Computed values

* Ag$_{2}$CdSnTeS$_{2}$Se in Cm, ε_[010] = +2.4%, uniaxial: SOGGA strain energy 1.712 meV/atom, tension-positive uniaxial stress 0.905 GPa
* CaScSb$_{2}$ in I4/mmm, +1.2% equibiaxial strain in (001): PET-OMat-S (machine-learned potential) strain energy 2.222 meV/atom, average in-plane stress (σ$_{xx}$ + σ$_{yy}$)/2 (tensile > 0) 0.991 GPa
* Nb2GaC in R-3m: HSE12s cell volume per atom 14 Å3/atom
* blue gold (AuIn$_{2}$), shear strain of +1.8% between the [001] and [110] directions: HSE strain energy 0.335 meV/atom, shear stress component 0.249 GPa
* LaScO$_{2}$Se in Cmcm, ε_[100] = +1.2%, uniaxial: GGA-PBEsol cell volume per atom 18 Å3/atom
* Cu$_{4}$Rh$_{2}$NiAl$_{7}$ in C2/m: r²SCAN calculated band-gap energy 0.0 eV
* Ru$_{2}$Co$_{11}$NiZn$_{2}$ in I4/mmm: PBEsol+DMFT maximum PM-phase persistent d-shell moment 0.835 Bohr magnetons, highest instantaneous on-site magnetic moment of the d electrons 1.579 Bohr magnetons, quasiparticle mass renormalization 1.991
* Ca$_{2}$Cu$_{3}$PdGe$_{2}$P$_{2}$ in C2: r²SCAN cell volume per atom 17 Å3/atom